CrVF8 [C2/m, no. 12]
functional: r2SCAN+U+rVV10
D_calc: 3.04 g/cm3
decomposition energy ΔEd (compound minus competing phases): 15 meV per atom

Zn3O2S [P2_1, no. 4]
functional: r2SCAN+rVV10
V/N: 13.8 A^3/atom

Mo4B [P-4m2]
functional: r2SCAN
E_form: -0.21 eV per atom

γ-silver iodide
functional: r2SCAN+rVV10
bulk modulus K: 32 GPa
experimental value: bulk modulus 24.3 GPa (cubic ZnS type, mean cation polyhedral modulus, equals crystal's by symmetry)

PSe2 [P2_1, no. 4]
functional: HSE06
computed direct band gap: 1.69 eV

ordered Cd0.75Zn0.25Te [P-43m, no. 215]
functional: GW (G₀W₀@HSE06)
computed band-gap energy: 2.09 eV

AlP3O6N2 [C2, no. 5]
functional: diffusion Monte Carlo on cohesion (with LDA's fixed nodes, against r2SCAN+rVV10)
cohesive energy correction ΔE_coh from diffusion quantum Monte Carlo: -0.08 eV per atom

NaSb2Si2O6N [R32, no. 155]
functional: derived from diffusion Monte Carlo on cohesion (with LDA's fixed nodes) and from the RPA on formation and cohesion (on r2SCAN's orbitals)
RPA underbinding in the cohesive energy: 0.21 eV per atom

PdGeAs2 [P212121]
functional: r2SCAN+rVV10
D_calc: 7.28 g/cm3
decomposition energy ΔEd (compound minus competing phases): 7 meV per atom
E_coh: 3.92 eV per atom
N(EF): 0.05 per eV per atom

BaPb2 [P-3m1]
functional: r2SCAN+rVV10
shear modulus: 18 GPa
Young's modulus: 46 GPa

Y8MnFe4Sc2GaO24 [I4_1, no. 80]
functional: HSE06
computed band-gap energy: 2.73 eV

Sc3O4 [Pnma, no. 62]
functional: r2SCAN
V/N: 11.1 A^3/atom